First-principles data

Task: estimate the MACE-MPA-0 (machine-learned potential) result for Y2Ga3N5 (I4/mmm) (on the lattice of Y2Sc3N5).
Answer: lowest zone-centre optic mode frequency (negative when imaginary) -318.6 cm-1

Task: estimate the r²SCAN+D3(BJ)-ATM result for Ca₂H₃AsO₆ (#189).
Answer: lowest zone-centre optic mode frequency (negative when imaginary) 59.93 cm-1, mean clamped-ion dielectric constant 3.478 and orientationally averaged refractive index in the long-wavelength limit 1.865

Task: estimate the MACE-MPA-0 (machine-learned potential) result for LiInS2 (Pna21) (+0.75% shear strain between [100] and [010]).
Answer: lowest zone-centre optic mode frequency (negative when imaginary) 55.43 cm-1

Q: What does MACE-MPA-0 (machine-learned potential) give for Sn₂Cu₃Ni₃ (#25)?
A: The lowest zone-centre optic mode frequency (negative when imaginary) is 92.35 cm-1.

Task: estimate the SevenNet-0 (machine-learned potential) result for cubic silver oxide.
Answer: lowest zone-centre optic mode frequency (negative when imaginary) 37.81 cm-1

Task: estimate the DFT-PBE result for a sheet of AlHO2.
Answer: lowest zone-centre optic mode frequency (negative when imaginary) 127.6 cm-1

Q: What does DFT-PBEsol give for cubic perovskite barium titanate?
A: The lowest zone-centre optic mode frequency (negative when imaginary) is -201.5 cm-1.

Q: What does PET-MAD-S 1.6 (machine-learned potential) give for Sc3GaC (Pm-3m)?
A: The lowest zone-centre optic mode frequency (negative when imaginary) is 135.1 cm-1.

Task: estimate the DFT-PBE result for TiGeO4 (Cmmm) (on the lattice of SnGeO4).
Answer: lowest zone-centre optic mode frequency (negative when imaginary) -168.5 cm-1

Q: What does DFT-PBE give for wurtzite AlP (P63mc)?
A: The lowest zone-centre optic mode frequency (negative when imaginary) is 105.1 cm-1.

Task: estimate the MACE-MPA-0+D3(BJ) (machine-learned potential) result for Ga₂Tl₂Se₃Te (#156).
Answer: lowest zone-centre optic mode frequency (negative when imaginary) 14.06 cm-1

Q: What does Stillinger-Weber (force field) give for a free-standing 2D crystal of MoSeTe (uniaxial ΔL/L0 = +1.5% along the in-plane direction orthogonal to a shortest lattice vector)?
A: The lowest zone-centre optic mode frequency (negative when imaginary) is 136.3 cm-1.

Q: What does DFT-r2SCAN give for InY₂N₃ (#164) (at 5 gigapascals)?
A: The lowest zone-centre optic mode frequency (negative when imaginary) is 104.8 cm-1 and the mean clamped-ion dielectric constant is 7.891.

Q: What does PET-MAD-S 1.6 (machine-learned potential) give for Hg₂PCl (#156) (with the lattice vectors of Cd₂PCl)?
A: The lowest zone-centre optic mode frequency (negative when imaginary) is 12.80 cm-1.

Task: estimate the MACE-MPA-0 (machine-learned potential) result for LiRbO (#194).
Answer: lowest zone-centre optic mode frequency (negative when imaginary) 60.45 cm-1

Q: What does DFT-r2SCAN give for NbGe2 (I4/mmm)?
A: The lowest zone-centre optic mode frequency (negative when imaginary) is 155.4 cm-1.

Q: What does SevenNet-l3i5 (machine-learned potential) give for MgCa2TeO6 (Fm-3m)?
A: The lowest zone-centre optic mode frequency (negative when imaginary) is -209.8 cm-1.

Q: What does DFT-PBE give for Zn₄Hg₄S₇Se (#156) (under uniaxial strain of -4.5% in the [0001] direction)?
A: The lowest zone-centre optic mode frequency (negative when imaginary) is 15.82 cm-1.

Task: estimate the PET-MAD-S 1.6+D3(BJ) (machine-learned potential) result for CdBaF₂Cl₂ (#166).
Answer: lowest zone-centre optic mode frequency (negative when imaginary) -134.9 cm-1

Task: estimate the PET-MAD-S 1.6 (machine-learned potential) result for Sn₂CdAg₅ (#25).
Answer: lowest zone-centre optic mode frequency (negative when imaginary) 47.95 cm-1

Task: estimate the SevenNet-0+D3(BJ) (machine-learned potential) result for Sc2ZnSiO6 (P21/c).
Answer: lowest zone-centre optic mode frequency (negative when imaginary) 107.6 cm-1

Task: estimate the EDIP (force field) result for 3C-silicon carbide (under uniaxial strain of +2.4% in the [001] direction).
Answer: lowest zone-centre optic mode frequency (negative when imaginary) 1052 cm-1

Q: What does DFT-r2SCAN give for ThTc2Si2 (I4/mmm) (-1.6% biaxial strain in the (001) plane)?
A: The lowest zone-centre optic mode frequency (negative when imaginary) is 84.30 cm-1.

Q: What does EAM (force field) give for WTi (#65)?
A: The lowest zone-centre optic mode frequency (negative when imaginary) is 99.46 cm-1.

Task: estimate the SevenNet-0 (machine-learned potential) result for MgHg7O8 (P3m1).
Answer: lowest zone-centre optic mode frequency (negative when imaginary) 11.00 cm-1

Task: estimate the CHGNet 0.3.0 (machine-learned potential) result for cubic perovskite barium stannate.
Answer: lowest zone-centre optic mode frequency (negative when imaginary) 71.93 cm-1

Task: estimate the MACE-MPA-0 (machine-learned potential) result for Nb₃Ti₃C₄ (#156).
Answer: lowest zone-centre optic mode frequency (negative when imaginary) -76.20 cm-1

Task: estimate the DFT-PBE result for La2YAlO6 (P3m1).
Answer: lowest zone-centre optic mode frequency (negative when imaginary) -211.9 cm-1, mean clamped-ion dielectric constant 4.835, orientationally averaged refractive index in the long-wavelength limit 2.199 and optical anisotropy Δn (ne − no) -0.064

Q: What does DFT-PBEsol give for Ca2In2O5 (Ima2)?
A: The lowest zone-centre optic mode frequency (negative when imaginary) is 57.76 cm-1.

Task: estimate the DFT-r2SCAN result for breithauptite (nickel antimonide) (#194) (under uniaxial strain of -1% in the [0001] direction).
Answer: lowest zone-centre optic mode frequency (negative when imaginary) 129.9 cm-1

Task: estimate the DFT-PBE result for B2 LaMg (Pm-3m) (-0.5% biaxial strain in the (110) plane).
Answer: lowest zone-centre optic mode frequency (negative when imaginary) 193.2 cm-1

Q: What does PET-OMat-S (machine-learned potential) give for a sheet of TaTe2?
A: The lowest zone-centre optic mode frequency (negative when imaginary) is 95.10 cm-1.